{"formula": "shorted MFM stack of IrAl(110)/o-Hf0.5Zr0.5O2(001) (Pca21)/IrAl(110)", "case": "8 cation planes thick, ordered alloy, CsCl-type IrAl strained to fit the film, abrupt single-domain model, polarization counted from cubic fluorite, polarized from bottom to top, with one O moved from the film's outermost layer into the electrode at the top interface, one per 79 Å², neutral cell", "xc": "RPBE on r2SCAN+rVV10 geometries", "remark": "the same calculation in r2SCAN+rVV10 missed its lab check; an electrode reconstructed; the defect may be spread over several sites", "energy to remove that O from the film and insert it into the electrode [eV]": 3.32}
{"formula": "a shorted capacitor of polar (Pca21) Hf0.5Zr0.5O2 (001) between Nb-ended NbN(111) electrodes", "case": "8 cation planes thick, ordered alloy, rock-salt NbN strained to fit the film, abrupt single-domain model, polarization counted from cubic fluorite, polarized from bottom to top, with one O moved from the film's outermost layer into the electrode at the bottom interface, one per 79 Å², neutral cell", "xc": "PBEsol with a finer k-mesh on r2SCAN+rVV10 geometries", "remark": "the same calculation in r2SCAN+rVV10 missed its lab check; an electrode reconstructed; the defect may be spread over several sites", "energy to remove that O from the film and insert it into the electrode [eV]": 0.55}
{"formula": "shorted MFM stack of IrAl(110)/o-HfO2(001) (Pca21)/IrAl(110)", "case": "8 cation planes thick, CsCl-type IrAl strained to fit the film, abrupt single-domain model, polarization counted from cubic fluorite, polarized from bottom to top, with one O moved from the film's outermost layer into the electrode at the top interface, one per 79 Å², neutral cell", "xc": "LDA on r2SCAN+rVV10 geometries", "remark": "the same calculation in r2SCAN+rVV10 missed its lab check", "energy to remove that O from the film and insert it into the electrode [eV]": 3.48}